| Compound | Space group | System | Theory | Work function [eV] |
|---|---|---|---|---|
| Sr$_{2}$In$_{3}$Bi$_{2}$ | C2/m | (110) surface plane, 4.7 Å thick film | PBEsol | 3.20 |